Relaxed structures from a DFT study of Fe on Ga's site next to a vacancy of Ga in GaN (P63mc)

They can include metastable forms and reference structures, such as a clean host or a free molecule. Learned potentials proposed many of the starting structures, and made any amorphous part.

A periodic cell (FeGa148N150, net moment 2 μB), relaxed in DD-r2SCAN (18.4% exact exchange):
299
Lattice="15.8551 0 0 -7.9275 13.7309 0 0 0 15.4707" pbc="T T T"
Ga 6.343 1.831 -0.001
Ga 9.51 1.831 -0.001
Ga 6.341 7.322 0
Ga 9.513 7.322 0
Ga -4.757 10.068 -0.002
Ga 4.756 10.068 -0.001
Ga 7.927 10.068 0
Ga -6.341 12.812 0.002
Ga -3.171 12.815 -0.001
Ga -0.001 12.816 -0.001
Ga 3.17 12.815 -0.001
Ga 6.34 12.812 0.002
N -0.001 1.621 1.858
N 3.178 1.823 1.942
N 6.344 1.83 1.944
N 9.51 1.83 1.944
N 12.676 1.823 1.942
N 4.763 4.573 1.944
N 7.927 4.577 1.943
N 11.091 4.573 1.944
N -1.784 4.693 1.866
N 1.783 4.693 1.866
N -3.174 7.331 1.944
N -0.001 7.334 1.94
N 3.173 7.331 1.944
N 6.341 7.321 1.944
N 9.513 7.321 1.944
N -4.758 10.066 1.943
N -1.587 10.072 1.943
N 1.586 10.072 1.943
N 4.757 10.066 1.943
N 7.927 10.067 1.945
N -6.335 12.803 1.945
N -3.17 12.813 1.944
N -0.001 12.815 1.944
N 3.169 12.813 1.944
N 6.334 12.803 1.945
Ga 1.623 0.897 2.605
Ga 4.766 0.908 2.581
Ga 7.927 0.914 2.58
Ga 11.088 0.908 2.581
Ga 14.231 0.897 2.605
Ga 3.197 3.63 2.607
Ga 12.656 3.63 2.607
Ga 6.347 3.66 2.581
Ga 9.506 3.66 2.581
Ga -1.574 6.449 2.608
Ga 1.573 6.449 2.608
Ga 4.754 6.406 2.579
Ga 7.927 6.407 2.578
Ga 11.1 6.406 2.579
Ga -3.174 9.159 2.581
Ga -0.001 9.166 2.58
Ga 3.172 9.159 2.581
Ga 6.342 9.152 2.579
Ga 9.512 9.152 2.579
Ga -4.751 11.892 2.581
Ga -1.585 11.9 2.579
Ga 1.583 11.9 2.579
Ga 4.75 11.892 2.582
Ga 7.927 11.898 2.58
N 1.591 0.908 4.528
N 4.757 0.914 4.524
N 7.927 0.915 4.523
N 11.096 0.914 4.524
N 14.262 0.908 4.528
N 3.178 3.657 4.531
N 6.343 3.661 4.524
N 9.511 3.661 4.524
N 12.675 3.657 4.531
N -1.587 6.417 4.531
N 1.585 6.417 4.531
N 4.756 6.407 4.522
N 7.927 6.407 4.522
N 11.098 6.407 4.522
N -3.172 9.155 4.524
N -0.001 9.156 4.524
N 3.171 9.155 4.524
N 6.341 9.153 4.523
N 9.513 9.153 4.523
N -4.756 11.898 4.525
N -1.586 11.9 4.523
N 1.584 11.9 4.523
N 4.755 11.898 4.525
N 7.927 11.898 4.523
N -0.001 3.66 4.577
Ga -0.001 1.862 5.124
Ga -1.558 4.56 5.123
Ga 1.556 4.56 5.123
Ga 3.17 1.83 5.166
Ga 6.342 1.831 5.158
Ga 9.512 1.831 5.158
Ga 12.683 1.83 5.166
Ga 4.756 4.578 5.161
Ga 7.927 4.577 5.158
Ga 11.097 4.578 5.161
Ga -3.173 7.323 5.161
Ga -0.001 7.324 5.168
Ga 3.172 7.323 5.161
Ga 6.341 7.322 5.156
Ga 9.512 7.322 5.156
Ga -4.758 10.068 5.159
Ga -1.587 10.069 5.158
Ga 1.585 10.069 5.158
Ga 4.756 10.068 5.159
Ga 7.927 10.068 5.157
Ga -6.344 12.812 5.161
Ga -3.172 12.814 5.159
Ga -0.001 12.815 5.158
Ga 3.17 12.814 5.159
Ga 6.342 12.812 5.161
N -0.001 1.82 7.097
N 3.172 1.829 7.106
N 6.342 1.83 7.102
N 9.512 1.83 7.102
N 12.682 1.829 7.106
N -1.595 4.582 7.096
N 1.594 4.582 7.096
N 4.76 4.578 7.103
N 7.927 4.577 7.102
N 11.094 4.578 7.103
N -3.175 7.326 7.103
N -0.001 7.326 7.107
N 3.173 7.326 7.103
N 6.342 7.323 7.101
N 9.511 7.323 7.101
N -4.758 10.069 7.103
N -1.586 10.07 7.102
N 1.585 10.07 7.102
N 4.756 10.069 7.103
N 7.927 10.068 7.102
N -6.342 12.811 7.103
N -3.171 12.815 7.103
N -0.001 12.815 7.102
N 3.17 12.815 7.103
N 6.34 12.811 7.103
Ga 1.58 0.915 7.73
Ga 4.756 0.915 7.736
Ga 7.927 0.915 7.736
Ga 11.097 0.915 7.736
Ga 14.274 0.915 7.73
Ga -0.001 3.661 7.702
Ga 3.168 3.665 7.729
Ga 6.342 3.661 7.735
Ga 9.512 3.661 7.735
Ga 12.686 3.665 7.729
Ga -1.588 6.404 7.729
Ga 1.587 6.404 7.729
Ga 4.757 6.408 7.734
Ga 7.927 6.408 7.735
Ga 11.097 6.408 7.734
Ga -3.172 9.155 7.735
Ga -0.001 9.155 7.736
Ga 3.171 9.155 7.735
Ga 6.342 9.153 7.735
Ga 9.512 9.153 7.735
Ga -4.757 11.9 7.736
Ga -1.586 11.9 7.736
Ga 1.585 11.9 7.736
Ga 4.756 11.9 7.736
Ga 7.927 11.899 7.736
N 1.586 0.914 9.678
N 4.758 0.914 9.68
N 7.927 0.915 9.68
N 11.096 0.914 9.68
N 14.268 0.914 9.678
N -0.001 3.662 9.666
N 3.173 3.661 9.677
N 6.343 3.661 9.68
N 9.511 3.661 9.68
N 12.681 3.661 9.677
N -1.588 6.411 9.677
N 1.586 6.411 9.677
N 4.757 6.409 9.679
N 7.927 6.408 9.68
N 11.096 6.409 9.679
N -3.172 9.156 9.68
N -0.001 9.158 9.679
N 3.171 9.156 9.68
N 6.342 9.154 9.681
N 9.512 9.154 9.681
N -4.757 11.9 9.681
N -1.586 11.901 9.68
N 1.585 11.901 9.68
N 4.756 11.9 9.681
N 7.927 11.899 9.681
Ga -0.001 1.833 10.299
Ga 3.171 1.83 10.306
Ga 6.342 1.831 10.313
Ga 9.512 1.831 10.313
Ga 12.683 1.83 10.306
Ga -1.585 4.577 10.297
Ga 1.584 4.577 10.297
Ga 4.757 4.578 10.309
Ga 7.927 4.577 10.313
Ga 11.097 4.578 10.309
Ga -3.173 7.324 10.309
Ga -0.001 7.325 10.304
Ga 3.171 7.324 10.309
Ga 6.342 7.323 10.313
Ga 9.512 7.323 10.313
Ga -4.758 10.07 10.313
Ga -1.587 10.07 10.313
Ga 1.585 10.07 10.313
Ga 4.756 10.07 10.313
Ga 7.927 10.069 10.314
Ga -6.343 12.816 10.311
Ga -3.172 12.815 10.313
Ga -0.001 12.816 10.313
Ga 3.17 12.815 10.313
Ga 6.342 12.816 10.311
N -1.59 4.58 12.248
N 1.588 4.58 12.248
N -0.001 7.327 12.249
N -0.001 1.832 12.251
N 3.172 1.83 12.252
N 6.342 1.831 12.258
N 9.512 1.831 12.258
N 12.682 1.83 12.252
N 4.759 4.579 12.254
N 7.927 4.578 12.258
N 11.095 4.579 12.254
N -3.175 7.326 12.254
N 3.174 7.326 12.254
N 6.342 7.324 12.259
N 9.512 7.324 12.259
N -4.758 10.07 12.258
N -1.587 10.071 12.258
N 1.585 10.071 12.258
N 4.757 10.07 12.258
N 7.927 10.07 12.259
N -6.343 12.815 12.258
N -3.172 12.816 12.259
N -0.001 12.816 12.258
N 3.171 12.816 12.259
N 6.342 12.815 12.258
Ga 1.586 0.916 12.882
Ga 4.757 0.915 12.89
Ga 7.927 0.916 12.891
Ga 11.097 0.915 12.89
Ga 14.267 0.916 12.882
Ga -0.001 3.667 12.861
Ga 3.175 3.661 12.877
Ga 6.342 3.662 12.89
Ga 9.512 3.662 12.89
Ga 12.679 3.661 12.877
Ga -1.587 6.414 12.876
Ga 1.585 6.414 12.876
Ga 4.756 6.408 12.89
Ga 7.927 6.408 12.891
Ga 11.098 6.408 12.89
Ga -3.172 9.155 12.89
Ga -0.001 9.156 12.889
Ga 3.171 9.155 12.89
Ga 6.342 9.154 12.892
Ga 9.512 9.154 12.892
Ga -4.757 11.901 12.891
Ga -1.586 11.901 12.891
Ga 1.585 11.901 12.891
Ga 4.756 11.901 12.891
Ga 7.927 11.9 12.892
N 1.596 0.911 14.83
N 4.759 0.915 14.836
N 7.927 0.915 14.836
N 11.094 0.915 14.836
N 14.257 0.911 14.83
N -0.001 3.682 14.815
N 3.174 3.658 14.821
N 6.341 3.661 14.836
N 9.512 3.661 14.836
N 12.68 3.658 14.821
N -1.586 6.417 14.82
N 1.585 6.417 14.82
N 4.754 6.407 14.837
N 7.927 6.408 14.837
N 11.1 6.407 14.837
N -3.171 9.155 14.835
N -0.001 9.157 14.835
N 3.17 9.155 14.835
N 6.341 9.153 14.837
N 9.512 9.153 14.837
N -4.756 11.898 14.836
N -1.586 11.901 14.836
N 1.585 11.901 14.836
N 4.755 11.898 14.836
N 7.927 11.901 14.838
Ga -1.585 4.58 15.422
Ga 1.583 4.58 15.422
Fe -0.001 1.847 15.467
Ga 3.176 1.832 15.467
Ga 12.678 1.832 15.467
Ga 4.755 4.576 15.469
Ga 7.927 4.577 15.469
Ga 11.099 4.576 15.469
Ga -3.171 7.325 15.469
Ga -0.001 7.326 15.463
Ga 3.169 7.325 15.469
Ga -1.587 10.07 15.469
Ga 1.585 10.07 15.469

A periodic cell (FeGa148N150, charge -1, net moment 3 μB), relaxed in DD-r2SCAN (18.4% exact exchange):
299
Lattice="15.8551 0 0 -7.9275 13.7309 0 0 0 15.4707" pbc="T T T"
Ga 6.342 1.833 0.001
Ga 9.511 1.835 0
Ga -1.601 4.589 0.038
Ga 4.749 4.576 0
Ga 7.928 4.577 0.001
Ga 11.108 4.573 0.008
Ga -3.164 7.318 0.008
Ga 3.163 7.323 0
Ga 6.34 7.322 0.002
Ga 9.517 7.32 0.002
Ga -4.756 10.067 0.001
Ga -1.589 10.068 -0.001
Ga 1.581 10.07 0.001
Ga 4.753 10.069 0.001
Ga 7.927 10.07 0.002
Ga -6.343 12.818 0.003
Ga -3.173 12.816 0
Ga -0.002 12.816 0
Ga 3.169 12.819 0.001
Ga 6.338 12.82 0.003
N 0.003 1.599 1.847
N 3.177 1.823 1.944
N 6.342 1.83 1.946
N 9.505 1.83 1.944
N 12.672 1.829 1.939
N -1.687 4.639 1.884
N 4.76 4.573 1.946
N 7.92 4.577 1.944
N 11.074 4.57 1.945
N 1.796 4.698 1.855
N -3.18 7.349 1.945
N -0.008 7.336 1.936
N 3.169 7.331 1.946
N 6.338 7.322 1.946
N 9.51 7.323 1.945
N -4.761 10.073 1.944
N -1.589 10.077 1.943
N 1.582 10.073 1.945
N 4.754 10.068 1.945
N 7.925 10.069 1.946
N -6.336 12.805 1.947
N -3.171 12.815 1.946
N -0.003 12.817 1.945
N 3.166 12.817 1.946
N 6.332 12.807 1.947
Ga 1.622 0.899 2.611
Ga 4.764 0.91 2.583
Ga 7.928 0.916 2.58
Ga 11.095 0.924 2.578
Ga 14.225 0.914 2.602
Ga 3.193 3.63 2.613
Ga 6.345 3.662 2.582
Ga 9.512 3.664 2.579
Ga 12.733 3.684 2.565
Ga -1.583 6.359 2.565
Ga 1.556 6.445 2.604
Ga 4.749 6.407 2.579
Ga 7.928 6.407 2.577
Ga 11.11 6.4 2.567
Ga -3.174 9.153 2.579
Ga -0.01 9.154 2.577
Ga 3.167 9.158 2.58
Ga 6.34 9.153 2.579
Ga 9.513 9.151 2.577
Ga -4.753 11.893 2.582
Ga -1.586 11.9 2.579
Ga 1.583 11.901 2.579
Ga 4.749 11.897 2.58
Ga 7.924 11.902 2.58
N 1.596 0.903 4.534
N 4.758 0.914 4.527
N 7.927 0.915 4.525
N 11.097 0.915 4.524
N 14.266 0.909 4.528
N 3.185 3.656 4.535
N 6.344 3.661 4.526
N 9.51 3.661 4.525
N 12.68 3.659 4.518
N -1.586 6.412 4.518
N 1.587 6.414 4.53
N 4.756 6.408 4.524
N 7.926 6.408 4.523
N 11.097 6.408 4.518
N -3.172 9.157 4.525
N -0.001 9.155 4.523
N 3.171 9.155 4.524
N 6.341 9.153 4.524
N 9.512 9.153 4.523
N -4.755 11.896 4.527
N -1.586 11.901 4.524
N 1.584 11.9 4.524
N 4.755 11.898 4.525
N 7.927 11.898 4.525
N 0.023 3.646 4.631
Ga 0.003 1.867 5.137
Ga -1.538 4.549 5.097
Ga 1.554 4.555 5.136
Ga 11.111 4.574 5.145
Ga -3.163 7.313 5.145
Ga 3.169 1.831 5.17
Ga 6.343 1.831 5.159
Ga 9.515 1.833 5.155
Ga 12.688 1.843 5.153
Ga 4.757 4.578 5.162
Ga 7.931 4.577 5.157
Ga -0.009 7.314 5.154
Ga 3.167 7.32 5.158
Ga 6.342 7.322 5.156
Ga 9.517 7.32 5.151
Ga -4.755 10.065 5.158
Ga -1.587 10.067 5.155
Ga 1.583 10.068 5.155
Ga 4.755 10.069 5.158
Ga 7.927 10.068 5.156
Ga -6.343 12.811 5.163
Ga -3.171 12.814 5.159
Ga 0 12.815 5.157
Ga 3.171 12.818 5.156
Ga 6.342 12.818 5.159
N 0.001 1.805 7.115
N 3.173 1.828 7.111
N 6.343 1.83 7.104
N 9.511 1.83 7.101
N 12.683 1.828 7.101
N -1.597 4.583 7.096
N 1.607 4.588 7.114
N 4.764 4.578 7.106
N 7.928 4.577 7.102
N 11.094 4.577 7.096
N -3.174 7.327 7.096
N 0.001 7.326 7.101
N 3.175 7.328 7.103
N 6.343 7.324 7.102
N 9.512 7.323 7.099
N -4.758 10.068 7.103
N -1.586 10.071 7.101
N 1.585 10.071 7.101
N 4.757 10.069 7.103
N 7.927 10.067 7.102
N -6.34 12.808 7.106
N -3.171 12.814 7.104
N -0.001 12.816 7.103
N 3.17 12.815 7.102
N 6.34 12.809 7.103
Ga 1.581 0.912 7.736
Ga 4.757 0.915 7.737
Ga 7.929 0.916 7.735
Ga 11.101 0.917 7.731
Ga 14.272 0.915 7.731
Ga 0 3.661 7.682
Ga 3.171 3.666 7.735
Ga 6.344 3.662 7.736
Ga 9.516 3.663 7.73
Ga 12.69 3.667 7.72
Ga -1.588 6.399 7.72
Ga 1.587 6.406 7.73
Ga 4.756 6.408 7.734
Ga 7.929 6.408 7.733
Ga 11.101 6.406 7.726
Ga -3.171 9.15 7.731
Ga -0.001 9.151 7.731
Ga 3.17 9.155 7.734
Ga 6.342 9.153 7.735
Ga 9.513 9.152 7.734
Ga -4.756 11.897 7.737
Ga -1.586 11.899 7.735
Ga 1.585 11.9 7.734
Ga 4.755 11.9 7.735
Ga 7.926 11.899 7.735
N 1.589 0.911 9.684
N 4.759 0.914 9.682
N 7.927 0.915 9.681
N 11.095 0.914 9.677
N 14.265 0.911 9.679
N 0 3.662 9.657
N 3.177 3.66 9.683
N 6.344 3.661 9.681
N 9.511 3.661 9.677
N 12.679 3.66 9.671
N -1.587 6.413 9.67
N 1.587 6.414 9.678
N 4.758 6.409 9.68
N 7.927 6.408 9.68
N 11.096 6.409 9.673
N -3.172 9.156 9.677
N -0.001 9.159 9.676
N 3.171 9.157 9.68
N 6.341 9.154 9.681
N 9.512 9.154 9.68
N -4.756 11.899 9.682
N -1.586 11.901 9.681
N 1.585 11.901 9.68
N 4.755 11.899 9.68
N 7.927 11.899 9.681
Ga -0.002 1.836 10.295
Ga 3.171 1.83 10.31
Ga 6.342 1.831 10.314
Ga 9.513 1.832 10.312
Ga 12.682 1.833 10.304
Ga -1.585 4.576 10.288
Ga 1.581 4.576 10.293
Ga 4.757 4.578 10.312
Ga 7.929 4.577 10.313
Ga 11.099 4.578 10.306
Ga -3.171 7.322 10.306
Ga -0.003 7.324 10.303
Ga 3.17 7.324 10.31
Ga 6.342 7.323 10.314
Ga 9.515 7.322 10.312
Ga -4.756 10.068 10.313
Ga -1.587 10.069 10.312
Ga 1.584 10.07 10.312
Ga 4.755 10.07 10.314
Ga 7.927 10.069 10.315
Ga -6.343 12.815 10.314
Ga -3.172 12.815 10.315
Ga -0.001 12.816 10.314
Ga 3.17 12.817 10.313
Ga 6.341 12.816 10.312
N -0.002 1.832 12.245
N 12.68 1.83 12.247
N -1.592 4.581 12.234
N 1.586 4.58 12.243
N 11.094 4.58 12.249
N -3.176 7.326 12.248
N -0.002 7.329 12.245
N 3.172 1.83 12.254
N 6.341 1.832 12.259
N 9.511 1.832 12.256
N 4.759 4.58 12.256
N 7.927 4.578 12.258
N 3.174 7.327 12.254
N 6.341 7.324 12.26
N 9.512 7.324 12.258
N -4.758 10.07 12.258
N -1.588 10.071 12.256
N 1.584 10.071 12.257
N 4.756 10.071 12.259
N 7.926 10.07 12.26
N -6.344 12.814 12.259
N -3.173 12.816 12.26
N -0.001 12.816 12.259
N 3.17 12.816 12.258
N 6.341 12.814 12.257
Ga 1.582 0.919 12.882
Ga 4.755 0.916 12.893
Ga 7.928 0.917 12.892
Ga 11.099 0.918 12.891
Ga 14.265 0.919 12.88
Ga -0.009 3.67 12.866
Ga 3.17 3.663 12.878
Ga 6.342 3.663 12.893
Ga 9.515 3.664 12.892
Ga 12.683 3.664 12.882
Ga -1.588 6.408 12.881
Ga 1.581 6.413 12.875
Ga 4.754 6.409 12.893
Ga 7.928 6.408 12.893
Ga 11.101 6.407 12.893
Ga -3.172 9.151 12.892
Ga -0.003 9.153 12.89
Ga 3.169 9.155 12.892
Ga 6.341 9.154 12.894
Ga 9.513 9.153 12.893
Ga -4.759 11.9 12.894
Ga -1.587 11.9 12.893
Ga 1.585 11.901 12.893
Ga 4.755 11.902 12.893
Ga 7.926 11.901 12.894
N 1.595 0.913 14.826
N 4.757 0.917 14.838
N 7.925 0.916 14.836
N 11.092 0.915 14.834
N 14.254 0.911 14.822
N -0.01 3.683 14.803
N 3.17 3.66 14.82
N 6.339 3.663 14.837
N 9.51 3.663 14.834
N 12.676 3.656 14.81
N -1.586 6.422 14.809
N 1.583 6.419 14.816
N 4.752 6.408 14.839
N 7.926 6.409 14.837
N 11.099 6.407 14.835
N -3.173 9.156 14.834
N -0.001 9.159 14.833
N 3.169 9.155 14.836
N 6.34 9.154 14.838
N 9.511 9.154 14.837
N -4.758 11.9 14.838
N -1.588 11.902 14.837
N 1.584 11.901 14.837
N 4.753 11.899 14.837
N 7.925 11.902 14.84
Ga 1.565 4.578 15.419
Ga 3.17 1.835 15.468
Ga 12.678 1.842 15.469
Fe -0.007 1.861 15.462
Ga -0.009 7.321 15.465

A periodic cell (FeGa148N150, net moment 2 μB), relaxed in r2SCAN:
299
Lattice="15.919 0 0 -7.9595 13.7863 0 0 0 15.5531" pbc="T T T"
Ga 3.189 1.844 0.001
Ga 6.368 1.839 0
Ga 9.549 1.839 0
Ga 12.727 1.844 0.001
Fe -0.001 1.853 0.029
Ga 4.77 4.594 0.001
Ga 7.958 4.596 -0.001
Ga 11.146 4.594 0.001
Ga -3.18 7.348 0.001
Ga 3.177 7.348 0.001
Ga 6.365 7.351 0
Ga 9.552 7.351 0
Ga -4.776 10.108 -0.001
Ga -1.593 10.11 -0.001
Ga 1.59 10.11 -0.001
Ga 4.773 10.108 -0.001
Ga 7.958 10.109 0
Ga -6.37 12.867 0.007
Ga -3.185 12.867 0
Ga -0.001 12.867 -0.001
Ga 3.182 12.867 0
Ga 6.367 12.867 0.006
N -0.001 1.631 1.825
N -1.744 4.688 1.897
N 1.741 4.688 1.897
N 3.189 1.83 1.953
N 6.368 1.836 1.953
N 9.548 1.836 1.953
N 12.727 1.83 1.953
N 4.78 4.59 1.954
N 7.958 4.595 1.952
N 11.137 4.59 1.954
N 6.365 7.35 1.953
N 9.551 7.35 1.953
N -3.187 7.363 1.954
N -0.001 7.366 1.951
N 3.184 7.363 1.954
N -4.776 10.105 1.952
N -1.593 10.114 1.953
N 1.591 10.114 1.953
N 4.774 10.105 1.952
N 7.958 10.105 1.953
N -6.358 12.847 1.955
N 6.355 12.847 1.954
N -3.182 12.865 1.953
N -0.001 12.868 1.952
N 3.18 12.865 1.953
Ga 1.609 0.907 2.591
Ga 4.78 0.915 2.594
Ga 7.958 0.918 2.593
Ga 11.136 0.915 2.594
Ga 14.307 0.907 2.591
Ga 3.179 3.657 2.606
Ga 6.369 3.673 2.594
Ga 9.547 3.673 2.594
Ga 12.737 3.657 2.606
Ga -1.578 6.448 2.604
Ga 1.576 6.448 2.604
Ga 4.769 6.43 2.59
Ga 7.958 6.433 2.591
Ga 11.147 6.43 2.59
Ga -3.184 9.195 2.593
Ga -0.001 9.199 2.593
Ga 3.181 9.195 2.593
Ga 6.365 9.188 2.591
Ga 9.551 9.188 2.591
Ga -4.769 11.939 2.594
Ga -1.591 11.949 2.593
Ga 1.589 11.949 2.593
Ga 4.766 11.939 2.594
Ga 7.958 11.945 2.59
N 1.595 0.913 4.537
N 4.775 0.918 4.546
N 7.958 0.919 4.546
N 11.141 0.918 4.546
N 14.322 0.913 4.537
N 3.191 3.673 4.549
N 6.369 3.675 4.546
N 9.547 3.675 4.546
N 12.725 3.673 4.549
N -1.595 6.447 4.549
N 1.592 6.447 4.549
N 4.774 6.434 4.544
N 7.958 6.433 4.545
N 11.142 6.434 4.544
N -3.185 9.195 4.546
N -0.001 9.194 4.546
N 3.183 9.195 4.546
N 6.366 9.191 4.545
N 9.551 9.191 4.545
N -4.774 11.946 4.546
N -1.593 11.949 4.546
N 1.59 11.949 4.546
N 4.771 11.946 4.546
N 7.958 11.946 4.544
N -0.001 3.68 4.714
Ga -0.001 1.826 5.159
Ga 3.182 1.837 5.185
Ga 6.367 1.838 5.185
Ga 9.55 1.838 5.185
Ga 12.734 1.837 5.185
Ga -1.605 4.606 5.163
Ga 1.603 4.606 5.163
Ga 4.779 4.596 5.184
Ga 7.958 4.596 5.185
Ga 11.137 4.596 5.184
Ga -3.188 7.358 5.184
Ga -0.001 7.357 5.19
Ga 3.186 7.358 5.184
Ga 6.366 7.352 5.183
Ga 9.55 7.352 5.183
Ga -4.777 10.11 5.186
Ga -1.593 10.112 5.186
Ga 1.59 10.112 5.186
Ga 4.775 10.11 5.186
Ga 7.958 10.108 5.184
Ga -6.368 12.862 5.181
Ga -3.184 12.867 5.186
Ga -0.001 12.868 5.186
Ga 3.181 12.867 5.186
Ga 6.365 12.862 5.181
N -0.001 1.829 7.132
N 3.183 1.837 7.137
N 6.367 1.838 7.138
N 9.55 1.838 7.138
N 12.734 1.837 7.137
N -1.603 4.602 7.135
N 1.6 4.602 7.135
N 4.778 4.597 7.137
N 7.958 4.596 7.138
N 11.139 4.597 7.137
N -3.188 7.356 7.137
N -0.001 7.356 7.141
N 3.185 7.356 7.137
N 6.367 7.354 7.137
N 9.549 7.354 7.137
N -4.778 10.111 7.139
N -1.594 10.112 7.138
N 1.591 10.112 7.138
N 4.775 10.111 7.139
N 7.958 10.11 7.137
N -6.368 12.866 7.135
N -3.185 12.867 7.139
N -0.001 12.868 7.139
N 3.182 12.867 7.139
N 6.366 12.866 7.135
Ga 1.591 0.918 7.772
Ga 4.775 0.919 7.776
Ga 7.958 0.92 7.777
Ga 11.141 0.919 7.776
Ga 14.326 0.918 7.772
Ga -0.001 3.678 7.75
Ga 3.185 3.677 7.772
Ga 6.367 3.677 7.777
Ga 9.549 3.677 7.777
Ga 12.732 3.677 7.772
Ga -1.595 6.437 7.773
Ga 1.593 6.437 7.773
Ga 4.775 6.435 7.775
Ga 7.958 6.434 7.776
Ga 11.141 6.435 7.775
Ga -3.186 9.193 7.777
Ga -0.001 9.194 7.777
Ga 3.183 9.193 7.777
Ga 6.367 9.191 7.777
Ga 9.55 9.191 7.777
Ga -4.777 11.948 7.777
Ga -1.593 11.949 7.778
Ga 1.59 11.949 7.778
Ga 4.775 11.948 7.777
Ga 7.958 11.948 7.775
N 1.592 0.919 9.726
N 4.775 0.92 9.729
N 7.958 0.92 9.73
N 11.141 0.92 9.729
N 14.325 0.919 9.726
N -0.001 3.677 9.714
N 3.185 3.676 9.726
N 6.367 3.677 9.73
N 9.549 3.677 9.73
N 12.732 3.676 9.726
N -1.594 6.437 9.727
N 1.591 6.437 9.727
N 4.775 6.435 9.729
N 7.958 6.434 9.73
N 11.141 6.435 9.729
N -3.186 9.193 9.73
N -0.001 9.194 9.729
N 3.183 9.193 9.73
N 6.367 9.192 9.73
N 9.55 9.192 9.73
N -4.778 11.949 9.731
N -1.593 11.949 9.73
N 1.591 11.949 9.73
N 4.775 11.949 9.731
N 7.958 11.95 9.73
Ga -0.001 1.841 10.355
Ga 3.183 1.839 10.364
Ga 6.366 1.839 10.368
Ga 9.55 1.839 10.368
Ga 12.734 1.839 10.364
Ga -1.593 4.596 10.356
Ga 1.59 4.596 10.356
Ga 4.775 4.597 10.366
Ga 7.958 4.596 10.369
Ga 11.141 4.597 10.366
Ga -3.186 7.354 10.367
Ga -0.001 7.355 10.363
Ga 3.183 7.354 10.367
Ga 6.366 7.353 10.369
Ga 9.55 7.353 10.369
Ga -4.778 10.111 10.369
Ga -1.593 10.111 10.369
Ga 1.591 10.111 10.369
Ga 4.775 10.111 10.369
Ga 7.958 10.111 10.369
Ga -6.369 12.869 10.368
Ga -3.185 12.868 10.369
Ga -0.001 12.868 10.369
Ga 3.183 12.868 10.369
Ga 6.367 12.869 10.368
N -0.001 1.84 12.31
N 3.182 1.838 12.318
N 6.366 1.839 12.322
N 9.55 1.839 12.322
N 12.735 1.838 12.318
N -1.595 4.597 12.311
N 1.592 4.597 12.311
N 4.775 4.597 12.319
N 7.958 4.596 12.322
N 11.141 4.597 12.319
N -3.186 7.354 12.32
N -0.001 7.354 12.315
N 3.183 7.354 12.32
N 6.366 7.353 12.322
N 9.55 7.353 12.322
N -4.778 10.112 12.322
N -1.593 10.111 12.321
N 1.591 10.111 12.321
N 4.775 10.112 12.322
N 7.958 10.112 12.323
N -6.37 12.871 12.324
N -3.185 12.868 12.322
N -0.001 12.868 12.322
N 3.183 12.868 12.322
N 6.367 12.871 12.324
Ga -0.001 3.679 12.935
Ga 1.588 0.925 12.957
Ga 4.774 0.92 12.96
Ga 7.958 0.92 12.96
Ga 11.142 0.92 12.96
Ga 14.328 0.925 12.957
Ga 3.183 3.677 12.953
Ga 6.366 3.677 12.961
Ga 9.55 3.677 12.961
Ga 12.733 3.677 12.953
Ga -1.592 6.435 12.953
Ga 1.59 6.435 12.953
Ga 4.774 6.434 12.961
Ga 7.958 6.434 12.961
Ga 11.143 6.434 12.961
Ga -3.185 9.191 12.96
Ga -0.001 9.191 12.959
Ga 3.182 9.191 12.96
Ga 6.366 9.192 12.961
Ga 9.55 9.192 12.961
Ga -4.777 11.95 12.961
Ga -1.593 11.949 12.96
Ga 1.591 11.949 12.96
Ga 4.775 11.95 12.961
Ga 7.958 11.95 12.963
N 1.595 0.925 14.916
N 4.777 0.919 14.913
N 7.958 0.919 14.913
N 11.14 0.919 14.913
N 14.321 0.925 14.916
N -0.001 3.665 14.89
N 3.183 3.673 14.903
N 6.365 3.677 14.914
N 9.551 3.677 14.914
N 12.734 3.673 14.903
N -1.589 6.432 14.903
N 1.586 6.432 14.903
N 4.772 6.433 14.915
N 7.958 6.434 14.914
N 11.144 6.433 14.915
N -3.184 9.189 14.913
N -0.001 9.191 14.912
N 3.181 9.189 14.913
N 6.366 9.191 14.914
N 9.55 9.191 14.914
N -4.777 11.949 14.914
N -1.593 11.948 14.913
N 1.591 11.948 14.913
N 4.775 11.949 14.914
N 7.958 11.951 14.916
Ga -1.585 4.586 15.548
Ga 1.582 4.586 15.548
Ga -0.001 7.351 15.55
